Simulation summary

Within DFT (r2SCAN), tetragonal Ni2CoPtSi2 [P4mm, #99] is found to have an electronic density of states near the Fermi level (within about 0.4 eV) of 0.653 states/eV per atom, a Voigt–Reuss–Hill shear modulus of 74.13 GPa, a Young's modulus (Voigt–Reuss–Hill average) of 200.4 GPa, a C11 of 274.8 GPa, a C12 of 200.7 GPa and a C13 of 174.3 GPa.
orthorhombic Ta2YN4 [Cmcm, #63] was studied in r²SCAN-L, where its electronic density of states near the Fermi level (within about 0.4 eV) equals 0.161 states/eV per atom.